Simulation summary

iPrOH adsorbed on Ge(100)-(2×1), with one OH and one H on each dimer, and every OH on the same side of the row, molecular adsorption, coverage 0.78 nm⁻²
functional: r2SCAN+rVV10
adsorption-induced deformation energy of the surface: 0.06 eV
adsorbate distortion energy: 0.01 eV
E_int between the deformed adsorbate and surface: -0.93 eV
E_ads,nl (nonlocal dispersion part of the adsorption energy): -0.23 eV